First-principles data

When an interstitial K solute atom in hydrogenated amorphous silicon carbonitride SiCN:H (21% H) (in charge state +1, mean value across supercells) is calculated with r2SCAN (remark: the glass is a bond-switching model), the Bader charge of K (at the transition state of migration) is 0.80 e, the net spin moment (at the transition state of migration) is 0 μB, the distance from K to its nearest atom (at the transition state of migration) is 2.06 Å and the strain energy of the glass (at the transition state of migration) is 0.94 eV.
When the reaction AlCl* → Al* + Cl* on Ru(0001) is calculated with harmonic transition-state theory on r2SCAN+rVV10//rev-vdW-DF2 (remark: the same calculation in rev-vdW-DF2 missed its lab check on barriers), the log10 of the forward rate constant in s⁻¹ (200 °C) is 5.9, the log10 of the forward rate constant in s⁻¹ (300 °C) is 7.0, the log10 of the forward rate constant in s⁻¹ (400 °C) is 7.7, the log10 of the backward rate constant in s⁻¹ (300 °C, per site at unit coverages) is 8.6 and the log10 of the reaction probability per collision from the gas (300 °C) is 0.0.
When cleavage of the Si–O bond in Si(CH3)(OH)2-OSiH3, a molecular model of low-k organosilicate glass, by the H2PO4⁻ ion in water (3 additional explicit water molecules, 1 M etchant, associative mechanism) is calculated with LC-ωPBE-D3(BJ)/SMD//B3LYP-D4 (remark: this method missed its lab check), the Gibbs energy of the reactant complex relative to the separated reactants (25 °C) is 3.1 kJ/mol, the Gibbs energy of the first transition state relative to the separated reactants (Si-O forms, 25 °C) is 57.2 kJ/mol, the Gibbs energy of the intermediate relative to the separated reactants (adduct, 25 °C) is 50.7 kJ/mol, the Gibbs energy of the second transition state relative to the separated reactants (Si-O breaks and H transfer, 25 °C) is 68.5 kJ/mol and the Gibbs energy of the product complex relative to the separated reactants (25 °C) is 7.8 kJ/mol.
When a Cl atom (bonded to Al) of intact adsorbed AlCl3 on pristine Mo(110) (surface concentration Γ = 0.89 nm⁻²) is calculated with RPBE ΔSCF on r2SCAN+rVV10 geometries (remark: its lab check passed, but had no case like this; at best metastable, as a reacted form is lower; a charge-transfer final state, so the main line may lie higher), the core-level Cl 2p3/2 binding energy (from the Fermi level, calibrated to one measured line) is 198.69 eV.
We ran scalar-relativistic Hartree-Fock on the aluminum–tungsten neutral-atom pair in isolation (classical trajectories on the repulsive branch of the lowest potential curve found, at the stated c.m. energy) (remark: not checked against measurements) and found that its momentum-transfer cross section (at 100 eV) is 3.99 Å², its momentum-transfer cross section (at 300 eV) is 2.39 Å², its momentum-transfer cross section (at 1000 eV) is 1.21 Å² and its momentum-transfer cross section (at 3000 eV) is 0.610 Å².
We ran r2SCAN-D4//ωB97X-D3(BJ) on gaseous PtBr3 (name: platinum tribromide) (remark: not checked against measurements) and found that its vertical ionization energy is 9.26 eV, its adiabatic ionization energy is 9.52 eV, its vertical electron affinity is 3.55 eV, its adiabatic electron affinity is 3.70 eV and its anion vertical detachment energy is 3.74 eV.
When a C atom (in C11H24HfN3; bonded to H, 2 C and Hf; one of 5 alike) of reacted HfCp(NMe2)3 (turned into C11H24HfN3 (with H from the slab, on O)) on a-SiO2 (4.1 OH/nm²) (surface concentration Γ = 0.69 nm⁻²) is calculated with PBEsol ΔSCF on r2SCAN+rVV10 geometries (remark: its lab check passed, but had no case like this; one small patch, and a learned potential made the glass; the surface is metastable, as it has a lower form; other products may be lower), the core-level C 1s binding energy (from the vacuum level of the adsorbate-free surface, calibrated to one measured line) is 290.20 eV.
We ran PBEsol ΔSCF on r2SCAN+rVV10 geometries on a Cl atom (in ClSi; bonded to Si) of reacted SiH3Cl (split into ClSi (on Ir and O), 2 × H (on Ir) and OH (with O from the slab, with no bond to the surface)) on Ir(111)-(2×2)-O (θ = 1/4, fcc sites) (surface concentration Γ = 0.98 nm⁻²) (remark: not checked against measurements; other products may be lower) and found that its core-level Cl 2p3/2 binding-energy shift (relative to Cl bonded to Si in gaseous SiH3Cl, after adding the adsorbate-free surface's work function) is -1.79 eV.
When niobium indium carbide MAX phase [P63/mmc] (r2SCAN-relaxed structure) is calculated with HSE06, the mean Fermi velocity is 6.31 ×10⁵ m/s.
When Co at an interstitial site (Co_{i}) in alpha-aluminium oxide [R-3c] (lowest-energy structure taken separately for each charge) is calculated with r2SCAN (remark: not checked against measurements), the relaxation volume (charge +3, Fermi level at the valence band top) is 13.0 Å³, the relaxation volume (charge +3, Fermi level at the conduction band bottom) is 36.8 Å³, the slope of the formation energy with tensile biaxial strain in the (001) plane (charge +3, Fermi level at the valence band top) is 87 meV/% and the slope of the formation energy with tensile strain under uniaxial stress along [100] (charge +3, Fermi level at the valence band top) is 31 meV/%.
When interstitially incorporated Cu in amorphous InGaZnO4 (+2 charge state, Fermi level at the middle of the gap, averaged over supercells using the most stable site in each) is calculated with DD-PBE0 on r2SCAN geometries (remark: not checked against measurements; a learned potential made the glass), the solution energy (against a free Cu atom) is -4.69 eV.
We ran r2SCAN+rVV10 on a vacuum-separated HfO2 (110) slab containing 8 cation planes and constructed from the non-centrosymmetric orthorhombic structure (space group Pca2_1) (c as the polar axis, uptake of 1 HF per surface in a 36 Å² cell) (remark: not checked against measurements; sensitive to the arrangement of H; the k-mesh can miss a band edge) and found that its ionisation energy (mean of both faces) is 7.43 eV, its electron affinity (mean of both faces) is 2.66 eV and its calculated band gap (counting any surface states) is 4.77 eV.